At the r2SCAN+rVV10 level, orthorhombic La3YSb4Te4 (Pmm2) shows a mean atomic volume of 30.3 Å^3/atom. At the r2SCANh level, ZnBe4(CN2)5 (P42/mmc) shows a mean atomic volume of 15.0 Å^3/atom.